Computed values

trigonal ordered Ga<sub>0.875</sub>Al<sub>0.125</sub>Se<sub>0.875</sub>S<sub>0.125</sub> in P3m1, germanium substituting for gallium (site 4 of 7), 1 in 21 / PBEsol+D3 (remark: doubtful) / total magnetization of the cell 0.244 μB / largest local spin magnetic moment μ<sub>spin</sub> 0.032 μB
tetragonal TiTaWAl(110) surface in P4mm, 6.9 Å film / HSE06 / work function Φ 4.8 eV
delta1-molybdenum mononitride / PBEsol+DMFT / largest screened d-shell local moment in the paramagnetic phase 0.060 μB / maximum instantaneous local moment of a d shell 1.698 μB
ScAu8Ga2 in P-1 / PBEsol / lattice parameter along the a axis 5.039 Å / b-axis length 5.075 Å / cell length c 7.545 Å / crystallographic density D<sub>x</sub> 15.70 g/cm3 / mean nearest-neighbour (NN) spacing 2.708 Å / shortest interatomic distance 2.662 Å
monoclinic CaMg<sub>3</sub>Ti<sub>4</sub>O<sub>12</sub> in Pm / BEEF-vdW / formation enthalpy -3.0 eV per atom
tetragonal CrCuAl in P4/nmm / SevenNet-l3i5 (machine-learned potential) / K<sub>0</sub> 150 GPa
tetragonal La<sub>4</sub>Ni<sub>3</sub>Sb<sub>8</sub> in P-4m2, neutral antimony vacancy (site 3 of 4), 30-atom cell, from the pure elements / SevenNet-l3i5 (machine-learned potential) / formation energy 2.0 eV
orthorhombic RhPt<sub>5</sub>In<sub>2</sub> in Pbam, gold substituting for rhodium, 1 in 4 / r²SCAN+rVV10 / electronic DOS in a window of about ±0.4 eV centered on the Fermi energy 0.700 states/eV per atom
Al5InAs6 in P31m / HSE06 / mean atomic volume 24 Å3/atom
monoclinic Sc<sub>2</sub>CrC<sub>2</sub> in C2/m, cobalt substituting for chromium, 1 in 6 / HSE06 (remark: doubtful: it includes the strain energy of another functional's geometry) / substitution energy -0.3 eV
monoclinic Hf<sub>2</sub>CuGe<sub>2</sub>(100) surface in C2/m, 8.9 Å film / PBEsol / work function Φ 4.1 eV
monoclinic ordered Mg<sub>0.25</sub>Zn<sub>0.75</sub>S<sub>0.25</sub>Se<sub>0.75</sub> in Cm, neutral magnesium vacancy, 32-atom cell, from the pure elements / optB88-vdW (remark: doubtful: it includes the strain energy of another functional's geometry) / formation energy 4.8 eV
kesterite CZGS in I-4, nickel substituting for copper (site 2 of 2), 12.5% Ni / PBEsol+DMFT / largest screened d-shell local moment in the paramagnetic phase 0.929 μB / maximum instantaneous local moment of a d shell 1.038 μB
hexagonal CaCuAs in P-6m2 / mBEEF / electronic DOS in a window of about ±0.2 eV centered on the Fermi energy 0.231 states/eV per atom / average Fermi velocity 3.958 10⁵ m/s
monoclinic GdTaO<sub>4</sub> (gadolinium tantalate) in P2/c, lanthanum substituting for tantalum, 1 in 4 / r²SCAN (remark: doubtful: it includes the strain energy of another functional's geometry) / substitution energy 4.8 eV
tetragonal Mg<sub>4</sub>Au<sub>5</sub>Al in P4/mmm, neutral aluminum vacancy, 40-atom cell, from the pure elements / BEEF-vdW (remark: doubtful: it includes the strain energy of another functional's geometry) / formation energy 0.1 eV
cubic TiPdPb in F-43m, neutral titanium antisite on the palladium site, 24-atom cell / HSE06 (remark: doubtful: the moment doesn't fit the electron count, so bands are partly filled on this k-mesh) / computed highest occupied to lowest unoccupied eigenvalue gap 0.000 eV / total magnetization of the cell 3.5 μB / largest local spin magnetic moment μ<sub>spin</sub> 1.124 μB
Pt<sub>3</sub>TeS<sub>4</sub>Se, phosphorus substituting for sulfur (site 1 of 2) in a sheet, 1 in 16 / PBEsol / substitution energy 1.0 eV
cubic Y<sub>2</sub>IrNi(110) surface in Fm-3m, 7.1 Å film / r²SCAN / mean nearest-neighbour (NN) spacing 2.851 Å / slab thickness d between the centres of the outermost atoms 4.863 Å / shortest interatomic distance 2.746 Å
tetragonal Ti<sub>3</sub>FeIr<sub>2</sub>(101) surface in P4/mmm, 8.4 Å film / HSE06 / computed band gap E<sub>g</sub> 0.0 eV
tetragonal BaGa<sub>4</sub>(100) surface in I4/mmm, 11.3 Å film / PET-MAD-S 1.6 (machine-learned potential) / γ<sub>surf</sub> 0.8 J/m²
monoclinic Cu<sub>3</sub>AgSb<sub>4</sub> in Cm / PET-OMat-S (machine-learned potential) / G<sub>H</sub> 19.36 GPa / Young's modulus E in the Hill approximation 53.26 GPa / maximum zone-centre phonon frequency ω<sub>max</sub> of the modelled cell 162.8 cm-1 / ν<sub>H</sub> 0.376 / longitudinal sound speed in the polycrystalline material 3.472 km/s / isotropic aggregate V<sub>S</sub> 1.548 km/s
monoclinic SiO<sub>2</sub> (silicon dioxide) in C2/m, carbon substituting for oxygen (site 8 of 8), 1 in 24 / r²SCAN+D3(BJ) / total magnetization of the cell 2 μB / largest local spin magnetic moment μ<sub>spin</sub> 1.029 μB
monoclinic Cs<sub>2</sub>In<sub>2</sub>As<sub>2</sub>O in C2/m, sulfur substituting for arsenic, 1 in 8 / N12 (remark: doubtful: it includes the strain energy of another functional's geometry) / substitution energy -0.4 eV
trigonal ordered Ga<sub>0.5</sub>Al<sub>0.5</sub>Se<sub>0.5</sub>S<sub>0.5</sub> in P3m1, ultrathin sheet, 2 layers / r²SCAN (remark: doubtful) / ionization potential (IP) 5.1 eV
tetragonal La<sub>2</sub>MnAu<sub>3</sub>Ge<sub>4</sub> in P-4m2, neutral gold antisite on the germanium site (site 2 of 3), 30-atom cell / r²SCAN / electronic DOS in a window of about ±0.4 eV centered on the Fermi energy 0.323 states/eV per atom / spin polarization near the Fermi level 7.97 % / total magnetization of the cell 12.47 μB / largest local spin magnetic moment μ<sub>spin</sub> 4.085 μB
trigonal Nb<sub>3</sub>WSi<sub>2</sub>C<sub>6</sub> in P3m1, neutral silicon vacancy (site 1 of 2), 36-atom cell, from the pure elements / vdW-DF-cx (remark: doubtful: it includes the strain energy of another functional's geometry) / formation energy 4.4 eV
triclinic In<sub>2</sub>Ga<sub>5</sub>P<sub>6</sub>As in P1, neutral gallium vacancy (site 1 of 5), 42-atom cell, from the pure elements / r²SCAN (remark: doubtful) / formation energy 4.6 eV
tetragonal Ag<sub>8</sub>Sn(001) surface in I4/mmm, 8.1 Å film / HSE06 (remark: doubtful) / electronic DOS in a window of about ±0.2 eV centered on the Fermi energy 0.181 states/eV per atom
tetragonal TaRu<sub>3</sub>Ni<sub>3</sub>Al<sub>5</sub> in P4mm, manganese substituting for ruthenium (next to 8 Al, 1 Ni and 5 Ru), 1 in 12 / PBEsol / electronic DOS in a window of about ±0.4 eV centered on the Fermi energy 0.554 states/eV per atom / spin polarization near the Fermi level -5.66 % / total magnetization of the cell 2.567 μB / largest local spin magnetic moment μ<sub>spin</sub> 2.430 μB
orthorhombic ordered Cd<sub>0.25</sub>Zn<sub>0.75</sub>Se in Pmm2, indium substituting for zinc (site 2 of 2), 1 in 12 / PET-OMat-S (machine-learned potential) / substitution energy 0.8 eV
fluorite-type cobalt disilicide in Fm-3m, chromium substituting for cobalt, 1 in 8 / HSEsol / electronic DOS in a window of about ±0.4 eV centered on the Fermi energy 0.223 states/eV per atom